Q: What does r²SCAN give for the (100) facet of CoPTe (P2_1/c) (11.5 Å film) (remark: doubtful: the gap is so narrow that the bands may be crossed or inverted)?
A: The theoretical smallest direct gap is 0.123 eV.

Q: What does r2SCAN+D3(BJ) give for the (100) facet of AuRh2La2 (P4/mbm) (7.4 Å film)?
A: The theoretical band gap is 0.00 eV.

Q: What does GGA-PBEsol give for neutral interstitial In (In_i) in In2PdY6 (P-62m) (27-atom cell, from the pure elements)?
A: The formation energy is 0.35 eV.

Task: estimate the GGA-PBEsol result for the (010) facet of Ti4MgN5 (Immm) (4.2 Å film).
Answer: work function 2.77 eV

Task: estimate the DFT-LDA result for a P dopant on a S site (PS) in TiS (P6_3/mmc) (1 in 18).
Answer: density of states within about 0.4 eV of the Fermi level 0.656 states/eV per atom

Task: estimate the rVV10 result for a sheet of W2TaS6 (Cm) (2 layers).
Answer: density of states within about 0.2 eV of the Fermi level 0.337 states/eV per atom

Q: What does GGA-PBEsol give for the (110) facet of TiSc4N5 (I4/mmm) (8.8 Å film)?
A: The density of states within about 0.2 eV of the Fermi level is 0.153 states/eV per atom.

Task: estimate the AM05 result for a neutral Cd vacancy defect (VCd) (site 2 of 2) in Zn3Cd2Mg3O8 (Pm) (32-atom cell).
Answer: net spin moment of the cell 2.001 μB and largest spin moment on one atom 0.475 μB

Task: estimate the r²SCAN result for the (001) surface of Sn3Se4 (C2/m) (12.4 Å film).
Answer: mean distance to the nearest neighbour 2.674 Å, distance between the film's outermost nuclei 11.33 Å and shortest distance between two atoms 2.588 Å

Q: What does r2SCAN+rVV10 give for a sheet of OsLi2Cl6 (R-3) (2 layers)?
A: The density of states within about 0.2 eV of the Fermi level is 0.501 states/eV per atom, the spin polarisation near the Fermi level is -100 % and the largest spin moment on one atom is 1.317 μB.

Task: estimate the GGA-PBEsol result for In4PdCe (Cmcm).
Answer: net magnetic moment 0.14 μB per atom

Q: What does AM05 give for V3Ba2O9 (P2_1)?
A: The theoretical gap between filled and empty levels is 0.000 eV.